Formula & Symmetry & Case & Functional & Ionization potential [eV] \\
\hline
Hf$_{2}$SnS$_{5}$Se & Cm, no. 8 & freestanding sheet, 1 monolayer & DFT (LDA) & 6.34 \\